First-principles data

ZrSi2O6 (space group C2/c) was studied in r2SCAN meta-GGA, where its high-frequency dielectric constant ε$_{∞}$ (r2SCAN) equals 2.99.